Calculated properties

C on Si's site next to interstitial F in diamond cubic Si (Fd-3m) (charge 0, spin 1/2, about Cs symmetry, nucleus: F with 2 Si at 1.75 to 1.83 Å, part of the defect, 1.83 Å from the atom with the most spin) was studied in HSE06 (remark: this charge is never the stable one; probably depends on the cell's size), where its spin density integrated over the atom's Voronoi cell equals 0.021 electrons, its integrated s spin density inside the atomic PAW sphere equals 0.002 electrons and its PAW-sphere p spin population of the atom equals 0.002 electrons.

The Si–O complex (Si_Hf–O_i) in monoclinic hafnium oxide (charge +1, spin 1/2, about C1 symmetry, nucleus: Hf with 7 O at 2.05 to 2.21 Å, 2.98 Å from the atom with the most spin) was studied in r²SCAN on HSE06 geometries, where its spin density integrated over the atom's Voronoi cell equals 0.001 electrons.

The O–vacancy complex (OC–VC) in 3C-silicon carbide (3C polytype, charge +1, spin 1/2, about Cs symmetry, nucleus: Si with 2 C at 2.02 Å and 3 Si at 2.35 to 2.63 Å, 2.63 Å from the atom with the most spin) was studied in DD-PBE0 on HSE06 geometries, where its spin density integrated over the atom's Voronoi cell equals 0.105 electrons.